First-principles data

Crystal & Space group & Theory & Theoretical band gap [eV] \\
\hline
wurtzite-derived orthorhombic ZnSnN$_{2}$ & #33 & DD-r²SCANH with spin-orbit coupling & 1.38 \\
Sr$_{2}$In$_{2}$O$_{5}$ & #62 & hybrid DFT (HSE06) & 2.35 \\
Ba$_{4}$Zr$_{3}$O$_{10}$ & #139 & hybrid DFT (HSE06) & 4.69 \\
WRu$_{3}$ & #187 & DFT (r2SCAN) & 0.00 \\